DFT results

According to r2SCAN meta-GGA, La3AlO5 (#123) has a volume of 14 Å³/atom. According to r2SCAN meta-GGA, Ho2TcH6 (Fm-3m) (remark: 4f moments left out) has a largest atomic moment of 0.09 μB, a magnetisation of 0.05 T and a size of the spin polarisation at Fermi level of 14 %. According to r2SCAN meta-GGA, the (11-20) surface of Y2InGa3O9 (P63cm) has a surface energy of 0.9 J/m2. At the r2SCAN's bands fitted to HSE06's (with spin-orbit coupling) level, ZnSb2 (#14) (temperature: 600, bands: hse06, carriers: electrons, doping: 19) shows a band gap of the bands used, in HSE06 with spin-orbit coupling of 0.79 eV. At the r2SCAN meta-GGA level, the (110) surface of CoAsTe (P213) (no spin) shows a surface energy of 1.1 J/m2. At the DFT (PBEsol) level, Mg4Se3S (#160) (element: Mg) (remark: with PBEsol standing in) shows a largest span of ²⁵Mg's shielding of 2 ppm. According to r2SCAN, without spin-orbit coupling, over all directions, MgZn4O5 (#36) has an electron effective mass of 0.26 m_e. According to r2SCAN meta-GGA, Ca2Al3C4 (#12) has a shear modulus of 88 GPa and a Young's modulus of 209 GPa.